GaAl2AsSb2 in Imm2
functional: r2SCAN meta-GGA
volume: 27.1 A^3/atom